DFT results

hybrid DFT (HSE06) predicts that HfSi2O6 (space group C222, no. 21) has a calculated min. direct gap of 6.866 eV. DFT (PBE) gives Na4NI (space group P-6m2, no. 187) a frequency of the lowest Γ-point optical mode (negative values denote imaginary frequencies) of -149.6 cm^-1. DFT (PBEsol) gives SnGe3Si2N8 (space group Pm, no. 6) (-1% uniaxial strain along [100]) (remark: doubtful) a mh* (harmonic average over directions) of 1.598 mₑ. DFT (PBE) gives HgZn4Se4Te (space group Imm2, no. 44) an a of 4.189 Å, a cell length b of 4.189 Å, a unit-cell parameter c of 29.74 Å, a crystal density of 5.763 g/cc, an average distance from each atom to its closest neighbor of 2.538 Å and a smallest first-neighbour distance of tellurium of 2.639 Å. DFT (r2SCAN) predicts that KTlCr2F6 (space group Fm-3m) has a net magnetization of 0.80 μ_B/atom. DFT (PBE) predicts that ordered Ge0.5Si0.5C (space group P-4m2, no. 115) (-2.25% biaxial strain in the (001) plane, other dimensions held) has an average distance from each atom to its closest neighbor of 1.898 Å, a smallest first-neighbour distance of silicon of 1.880 Å and a maximum first-shell bond length around silicon of 1.880 Å. hybrid DFT (HSE06) gives LiAsF6 (space group R-3) (+3.38% shear strain between [11-20] and [1-100]) a calculated band gap of 7.55 eV. DFT (PBEsol) gives IrO2 (space group Pa-3) a ΔHf of -0.81 eV atom⁻¹. Experimentally, IrO2 (TiO2 type, P42/mnm) has a formation enthalpy of -57.7 kcal/mol (298 K).